Ti8FeRh3 in P4/mmm; r²SCAN; cell volume per atom 15.0 Å3/atom